DFT results

compound, space group, theory, result
ScCrPd6, "P4/mmm, tetragonal", r2SCAN, Sc 3d orbital occupancy per atom 1.7; EF-referenced center of mass of the occupied Sc 3d partial DOS -2.76 eV; Cr 3d orbital occupancy per atom 4.8; EF-referenced center of mass of the occupied Cr 3d partial DOS -1.74 eV; Pd 4d orbital occupancy per atom 9.3; EF-referenced center of mass of the occupied Pd 4d partial DOS -2.79 eV
BaLaInO4, P21/c, r2SCAN, Ba 5p orbital occupancy per atom 5.9; occupied Ba 5p band center relative to the valence band maximum -10.86 eV; La 5d orbital occupancy per atom 1.2; occupied La 5d band center relative to the valence band maximum -2.04 eV; La 4f orbital occupancy per atom 0.2; occupied La 4f band center relative to the valence band maximum -1.23 eV
BTe, "R-3m, rhombohedral", r²SCAN+rVV10, VB1–VB2 splitting 0.19 eV
NpPuS3, "Pnma, orthorhombic", r2SCAN, plasma energy 0.29 eV; root-mean-square Fermi velocity 1.51 ×10⁵ m/s; minimum plasma energy ħω_p 0.17 eV; maximum plasma energy ħω_p 0.42 eV; electrical resistivity times electron mean free path (ρ·λ) for transport along the best axis 589 ×10⁻¹⁶ Ω m²; degree of transport spin polarisation 100 %
Sc2PtAg, "P4/mmm, tetragonal", r2SCAN, plasma energy 5.97 eV; root-mean-square Fermi velocity 6.20 ×10⁵ m/s; figure of merit ρ0λ 8.84 ×10⁻¹⁶ Ω m²; minimum plasma energy ħω_p 5.78 eV; maximum plasma energy ħω_p 6.07 eV; electrical resistivity times electron mean free path (ρ·λ) for transport along the best axis 8.75 ×10⁻¹⁶ Ω m²
Cu5Zn2Ga2, "C2/m, monoclinic", r2SCAN, Cu 3d orbital occupancy per atom 9.8; EF-referenced center of mass of the occupied Cu 3d partial DOS -3.48 eV; Zn 3d orbital occupancy per atom 10; EF-referenced center of mass of the occupied Zn 3d partial DOS -7.71 eV; Ga 4s orbital occupancy per atom 1.4; EF-referenced center of mass of the occupied Ga 4s partial DOS -6.98 eV
MnGeS3, "P21/c, monoclinic", r2SCAN, mean-field estimate of the ordering temperature 365 K; Weiss temperature -501 K
ScNi2Cu, "I4/mmm, tetragonal", r2SCAN, "ε″ (interband, 0.5 eV) 17; ε″ (interband, 0.75 eV) 28; ε″ (interband, 1 eV) 43; ε″ (interband, 1.25 eV) 40; ε″ (interband, 1.5 eV) 38; ε″ (interband, 2 eV) 23"
Sc2CuZn5, "Cmcm, orthorhombic", r2SCAN, reflectivity (450 nm) 39 %; reflectivity (550 nm) 58 %; reflectivity (633 nm) 67 %; reflectivity (650 nm) 69 %
YPt2Sn, "P63/mmc, hexagonal", r2SCAN, bulk modulus B0 141 GPa
SrMnS2, "P21/c, monoclinic", r2SCAN, modulus of rigidity (G) 15.3 GPa; Young's modulus of elasticity 41.9 GPa; Poisson ratio (ν) 0.37; density 3.68 g/cm^3; bulk modulus B 51.1 GPa; universal elastic anisotropy (AU) 18
W2MoMnB4, "Pmm2, orthorhombic", r2SCAN, volume-normalised absorption cross-section of a small spherical particle in water over 400–700 nm 14 μm²/μm³; volume-normalised absorption cross-section of a small spherical particle in water over 700–1350 nm 4.4 μm²/μm³